First-principles data

According to DFT-LDA, CoCuRh4O8 in #216 has a maximum atom-resolved spin moment of 2.341 μ_B.
According to GGA-PBEsol, spinel Cr$_2$MgS$_4$ has a maximum atom-resolved spin moment of 2.886 μ_B.
According to DFT-LDA, a freestanding sheet of molysite (FeCl$_3$) (2-layer) (remark: not the ground state) has a maximum atom-resolved spin moment of 3.800 μ_B.
According to PBE+D3(BJ), $\mathrm{Vac_{Ga}}^{0}$ (3-fold site) in Ga$_2$CS in #160 (supercell size: 28 atoms) has a maximum atom-resolved spin moment of 0.837 μ_B.
According to r²SCAN, the titanium vanadium oxide TiVO$_4$ in #119 has a maximum atom-resolved spin moment of 0.857 μ_B.
According to GGA-PBE, the magnesium manganese telluride Mg$_3$MnTe$_4$ in #115 has a maximum atom-resolved spin moment of 4.165 μ_B.
At the r²SCAN level, a freestanding sheet of chromium bromide CrBr$_3$ shows a maximum atom-resolved spin moment of 2.811 μ_B.
At the GGA-PBEsol level, perovskite KNiF3 in Pm-3m shows a maximum atom-resolved spin moment of 1.500 μ_B. When it is measured, the ordered moment is 2.2 μB (perovskite, for Ni).